Simulation summary

DFT-PBE predicts that rock-salt RbF (-2% biaxial strain in the (110) plane) has an energy relative to the unstrained cell of 2.761 meV/atom and a mean in-plane stress, positive in tension of -0.953 GPa.

PET-MAD-S 1.6 (machine-learned potential) predicts that K2TlIn in F-43m (-1.6% uniaxial strain along [110]) has an energy relative to the unstrained cell of 0.542 meV/atom and a uniaxial stress, positive in tension of -0.349 GPa.

AM05 predicts that a two-dimensional structure of C (+2% uniaxial strain in its plane, at right angles to a shortest lattice vector) has an energy relative to the unstrained cell of 10.73 meV/atom and a uniaxial stress, positive in tension of 6.643 N/m.

DFT-PBEsol predicts that Na2TiMoO6 in R3 (+3% biaxial strain in the (0001) plane, other dimensions held) has an energy relative to the unstrained cell of 15.48 meV/atom and a mean in-plane stress, positive in tension of 7.043 GPa.

PET-MAD-S 1.6 (machine-learned potential) gives rock-salt InAs (+1.6% uniaxial strain along [110], other dimensions held) an energy relative to the unstrained cell of 1.710 meV/atom and a uniaxial stress, positive in tension of 1.507 GPa.

PET-OMAD-S (machine-learned potential) gives Ge3Si3N8 in C2 (+1.5% biaxial strain in the (100) plane) an energy relative to the unstrained cell of 4.367 meV/atom and a mean in-plane stress, positive in tension of 4.487 GPa.

PW91 predicts that HgZnSe2 in P3m1 (-2.4% uniaxial strain along [1-100]) has an energy relative to the unstrained cell of 1.701 meV/atom and a uniaxial stress, positive in tension of -0.879 GPa.

DFT-PBE predicts that Cu3TeS3Cl in R3m (-0.8% biaxial strain in the (0001) plane) has an energy relative to the unstrained cell of 0.900 meV/atom and a mean in-plane stress, positive in tension of -0.776 GPa.

CHGNet 0.3.0 (machine-learned potential) predicts that Cd4Se3S in P-43m (-0.5% biaxial strain in the (001) plane) has an energy relative to the unstrained cell of 0.080 meV/atom and a mean in-plane stress, positive in tension of -0.085 GPa.

PET-OMat-S (machine-learned potential) gives matlockite-type SmOCl (+1.6% biaxial strain in the (110) plane) an energy relative to the unstrained cell of 4.035 meV/atom and a mean in-plane stress, positive in tension of 2.121 GPa.

DFT-PBE gives WMo2Si6 in C222 (+1.5% biaxial strain in the (010) plane) an energy relative to the unstrained cell of 9.005 meV/atom and a mean in-plane stress, positive in tension of 6.942 GPa.

PET-OMAD-S (machine-learned potential) gives SnGeSe2 in R-3m (+0.75% uniaxial strain along [1-100]) an energy relative to the unstrained cell of 0.241 meV/atom and a uniaxial stress, positive in tension of 0.400 GPa.